Computed values

Cr6AlSiC4 [P-6m2] by DFT (PBEsol) -> calculated band gap 0.00 eV
zinc-blende AlP, [110] axis strained uniaxially by -3% by GW (G0W0@PBE) -> calculated band gap 2.06 eV; vs measured: unstrained AlP (F-43m): band gap = 2.45 eV (300 K, indirect)
zinc-blende HfC [F-43m] by MS2 -> calculated band gap 0.38 eV
Zr3GeO8 [R-3m] by DFT (PBEsol) -> calculated band gap 2.23 eV
LaSi2NbO8 [I-4m2], +2.4% equibiaxial strain in (100) by HSE06@PBE -> calculated band gap 3.97 eV
platinum boride Pt4B3 [C2/c] by PBE+rVV10L -> calculated band gap 0.00 eV
SiGe5N8 [R-3m] by DFT (r2SCAN) -> calculated band gap 2.65 eV
Ti-Au compound TiAu [Pmma], at 9 gigapascals by SCAN -> calculated band gap 0.00 eV
lithium copper indium telluride LiCuIn2Te4 [I-4], +2% equibiaxial strain in (001) by optB88-vdW -> calculated band gap 0.62 eV
CaF2-type PtAl2 by rVV10 -> calculated band gap 0.00 eV; vs measured: band gap = 0 eV (a metal, no gap)
Ta-Ru-Rh-Co compound Ta3Ru2Rh2Co5 [Pmm2] by r2SCAN+rVV10 -> calculated band gap 0.00 eV
indium gallium phosphide InGaP2 [R3m], using the InGaAs2 cell parameters by HSEsol -> calculated band gap 0.84 eV; vs measured: unstrained Ga0.5In0.5P (CuPt-ordered, R3m): band gap = 1.85 eV (298 K, ordered alloy, smallest gap observed)
gallium phosphide GaP by hybrid DFT (HSE06) -> calculated band gap 2.33 eV; vs measured: band gap = 2.26 eV (zinc blende, indirect)
HgZn4S3Se2 [Cm], +2% equibiaxial strain in (0001) by WC -> calculated band gap 0.27 eV
strontium hafnium manganese oxide Sr2HfMnO6 [P4/mmm], [001] axis strained uniaxially by -3% by DFT (PBEsol) (remark: not the ground state) -> calculated band gap 0.00 eV
ScGaN2 [R-3m] by DFT (PBE) -> calculated band gap 1.44 eV